Simulation summary

transition-state theory on HSE06-D3(BJ)//r²SCAN+rVV10 predicts that the reaction [C6H5O]* + Ru(EtCp)2 → EtCp* + [C6H5O]Ru(EtCp) (Ru(EtCp)2 = bis(ethylcyclopentadienyl)ruthenium) at a full inhibitor layer of phenol (bound by phenol + OH* → C6H5O* + H2O; 4.1 per nm²), less one molecule per cell, on amorphous SiO2 with 4.1 OH/nm² (10 Pa gas pressure, 1.45 nm² cell) (remark: not checked against measurements; from a constrained structure, not a true saddle; one patch of a glass that a learned potential made; the slab has a lower form; with estimated vibrations) has a Arrhenius activation energy of the reaction from the adsorbed state (250 °C) of 5.01 eV, a log10 of the rate constant of the reaction from the adsorbed state in s⁻¹ (250 °C) of -37.2 and a log10 of the reaction probability per collision (250 °C) of -47.5. rev-vdW-DF2//r²SCAN+rVV10 gives the reaction HfCp(NMe2)3 → C11H22HfN3* + H* (by C-H scission; HfCp(NMe2)3 = (cyclopentadienyl)tris(dimethylamido)hafnium) at a full inhibitor layer of aniline (bound by aniline → C6H6N* + ½ H2; 2.7 per nm²), less one molecule per cell, on bare (110) face of tungsten (1.48 nm² supercell) (remark: not checked against measurements) a reaction energy (from the separated reactants to the adsorbed products) of -1.78 eV. r²SCAN+rVV10 gives tetrakis(dimethylamido)hafnium adsorbed on a full inhibitor layer of 3-hexyne (bound by hexyne + H* → C6H11*; 3.1 per nm²) on O-covered TiN(111) (1 ML O in the sites the next N layer would occupy), 1/3 of the O carrying H (1.62 nm² supercell) a shortest distance from the molecule's H to an inhibitor's H of 2.13 Å, a height of the precursor's Hf above the undisturbed layer's top heavy atom of 3.1 Å and a net Bader charge of the adsorbed molecule of 0.02 e. transition-state theory on rev-vdW-DF2//r²SCAN+rVV10 gives 3-hexyne adsorbed on disordered RuO2 on Ru(0001) with an OH density of 3.8 nm⁻² (ruthenium native-oxide model) (1.57 nm² supercell) (remark: not checked against measurements; its electronic state is in doubt; one patch of a glass that a learned potential made) a Arrhenius activation energy of molecular desorption (250 °C) of 0.92 eV, a log10 of the rate constant of molecular desorption in s⁻¹ (150 °C) of 8.0, a log10 of the rate constant of molecular desorption in s⁻¹ (250 °C) of 10.1, a log10 of the rate constant of molecular desorption in s⁻¹ (350 °C) of 11.5 and a log10 of the rate constant of molecular desorption in s⁻¹ (450 °C) of 12.5. transition-state theory on r²SCAN+rVV10 predicts that the reaction [C6H17N2Si]* + HfCp2Me2 → Me* + [C6H17N2Si]Hf(C5H5)2Me* (HfCp2Me2 = bis(cyclopentadienyl)dimethylhafnium) at a full inhibitor layer of bis(dimethylamino)dimethylsilane (bound by SiMe2(NMe2)2 → SiC6H17N2* + ½ H2; 1.9 per nm²) on bare Ru(0001) (1.57 nm² cell, gas at 10 Pa) (remark: not checked against measurements; an unconfirmed saddle; with estimated vibrations) has a log10 of the prefactor of the reaction from the adsorbed state in s⁻¹ (250 °C) of 10.6 and a log10 of the rate constant of the reaction from the adsorbed state in s⁻¹ (250 °C) of -9.8. transition-state theory on optB88-vdW//r²SCAN+rVV10 gives the reaction MoCl5 → MoCl4* + Cl* at a full inhibitor layer of (dimethylamino)dimethyl(3,3,3-trifluoropropyl)silane (bound by SiMe2(C2H4CF3)(NMe2) → SiC7H15NF3* + ½ H2; 2.0 per nm²), less one molecule per cell, on bare (110) face of molybdenum (10 Pa gas pressure, 1.54 nm² cell) (remark: not checked against measurements; an upper limit; with estimated vibrations) a log10 of the reaction probability per collision (400 °C) of 0.0. transition-state theory on HSE06-D3(BJ)//r²SCAN+rVV10 gives HfCl4 adsorbed on a full inhibitor layer of 1,2,4-triazole (bound by triazole + OH* → C2H2N3* + H2O; 4.2 per nm²) on amorphous HfO2 with 6.7 OH/nm² (10 Pa gas pressure, 1.19 nm² cell) (remark: not checked against measurements; one patch of a glass that a learned potential made; with estimated vibrations) a log10 of the equilibrium fractional coverage by the intact molecule, ignoring reactions (250 °C) of -0.1. optB88-vdW//r²SCAN+rVV10 gives HfCl4 adsorbed on a full inhibitor layer of trimethoxy(propyl)silane (bound by Si(nPr)(OMe)3 → SiC6H15O3* + ½ H2; 1.4 per nm²), less one molecule per cell, on bare (0001) face of cobalt (1.47 nm² supercell) (remark: not checked against measurements; the inhibitors move aside, over an unknown barrier) a molecular adsorption energy (negative if bound) of -2.20 eV. transition-state theory on rev-vdW-DF2//r²SCAN+rVV10 gives the reaction O-H* + Ru(EtCp)2 → O-Ru(EtCp)* + EtCpH (Ru(EtCp)2 = bis(ethylcyclopentadienyl)ruthenium) at a full inhibitor layer of 3-hexyne (bound by hexyne + H* → C6H11*; 2.8 per nm²) on (0001) surface of wurtzite CoO bearing 5.7 bridging OH groups per square nanometre, representing cobalt native oxide (10 Pa gas pressure, 1.40 nm² cell) (remark: not checked against measurements; from a constrained structure, not a true saddle; this method nearly closes the oxide's gap; with estimated vibrations) a log10 of the rate constant of the reaction from the adsorbed state in s⁻¹ (250 °C) of -51.7. transition-state theory on r²SCAN+rVV10 predicts that the reaction Ru(dmpd)2 → Ru(dmpd)* + dmpd* (Ru(dmpd)2 = bis(2,4-dimethylpentadienyl)ruthenium) at a full inhibitor layer of aniline (bound by aniline → C6H6N* + ½ H2; 5.4 per nm²), less one molecule per cell, on bare (111) face of copper (10 Pa gas pressure, 1.48 nm² cell) (remark: not checked against measurements; a surface atom is drawn up, over an unknown barrier; from a constrained structure, not a true saddle; the final products' energy is unknown; the inhibitors move aside, over an unknown barrier; with estimated vibrations) has a log10 of the net rate per site in s⁻¹, ignoring competing reactions (150 °C) of -36.3, a log10 of the net rate per site in s⁻¹, ignoring competing reactions (250 °C) of -29.5 and a log10 of the net rate per site in s⁻¹, ignoring competing reactions (350 °C) of -24.9. ωB97M-V//r²SCAN+rVV10 predicts that the reaction [C4H9S]* + MoO2Cl2 → Cl* + [C4H9S]MoO2Cl* at a full inhibitor layer of butanethiol (bound by BuSH + OH* → C4H9S* + H2O; 3.0 per nm²) on hydroxylated m-ZrO2(-111) with 4.5 bridging OH/nm² (1.33 nm² supercell) (remark: not checked against measurements) has a reaction energy (from the separated reactants to the separated products) of 0.17 eV. r²SCAN+rVV10 predicts that the reaction O-[C3H9Si]* + HfCl4 → O-HfCl3* + [C3H9Si]Cl at a full inhibitor layer of (dimethylamino)trimethylsilane (bound by SiMe3(NMe2) + H* → SiC3H9* + C2H7N; 3.3 per nm²) on Si0.5Ge0.5(100), with OH on each dimer's Si and H on its Ge, on alternate sides of the row (1.22 nm² cell) (remark: not checked against measurements; one random arrangement of the alloy) has a reaction energy (from the separated reactants to the adsorbed products) of 1.76 eV and a reaction energy (from the separated reactants to the separated products) of 0.09 eV. transition-state theory on r²SCAN+rVV10 predicts that H2 adsorbed on amorphous MoO3 with 4.1 OH per nm² (a model of molybdenum's native oxide), carrying the product of O-H* + Ru(EtCp)2 → O-Ru(EtCp)* + EtCpH (1.46 nm² cell) (remark: not checked against measurements; one patch of a glass that a learned potential made; the reference surface relaxed to a lower form) has a Arrhenius activation energy of molecular desorption (250 °C) of 0.00 eV, a log10 of the prefactor of molecular desorption in s⁻¹ (250 °C) of 12.6, a log10 of the rate constant of molecular desorption in s⁻¹ (150 °C) of 12.6, a log10 of the rate constant of molecular desorption in s⁻¹ (250 °C) of 12.6, a log10 of the rate constant of molecular desorption in s⁻¹ (350 °C) of 12.6 and a log10 of the rate constant of molecular desorption in s⁻¹ (450 °C) of 12.5. transition-state theory on r²SCAN+rVV10 gives MoO2Cl2 adsorbed on a full inhibitor layer of aniline (bound by aniline → C6H6N* + ½ H2; 3.0 per nm²), less one molecule per cell, on bare (111) face of rhodium (10 Pa gas pressure, 0.99 nm² cell) (remark: not checked against measurements; r2SCAN+rVV10's magnetism here may be an artefact; with estimated vibrations) a log10 of the equilibrium fractional coverage by the intact molecule, ignoring reactions (400 °C) of 0.0. transition-state theory on r²SCAN+rVV10 gives the reaction [C5H14NSi]* + HfCl4 → Cl* + [C5H14NSi]HfCl3* at a full inhibitor layer of (dimethylamino)trimethylsilane (bound by SiMe3(NMe2) → SiC5H14N* + ½ H2; 1.9 per nm²) on pristine cubic TaN(100), distorted (10 Pa gas pressure, 1.54 nm² cell) (remark: not checked against measurements; an upper limit; from a constrained structure, not a true saddle; its electronic state is in doubt; other bonds change too; the final products' energy is unknown; the ideal slab's distortion is peculiar to this cell; the true top may be higher; with estimated vibrations) a log10 of the net rate per site in s⁻¹, ignoring competing reactions (150 °C) of -39.3, a log10 of the net rate per site in s⁻¹, ignoring competing reactions (250 °C) of -29.3 and a log10 of the net rate per site in s⁻¹, ignoring competing reactions (350 °C) of -22.5. transition-state theory on rev-vdW-DF2//r²SCAN+rVV10 predicts that WOCl4 adsorbed on a full inhibitor layer of (dimethylamino)trimethylsilane (bound by SiMe3(NMe2) + H* → SiC3H9* + C2H7N; 2.7 per nm²) on amorphous Al2O3 with 7.2 OH/nm² (10 Pa gas pressure, 1.11 nm² cell) (remark: not checked against measurements; one patch of a glass that a learned potential made; the slab has a lower form; with estimated vibrations) has a log10 of the equilibrium fractional coverage by the intact molecule, ignoring reactions (400 °C) of -9.5.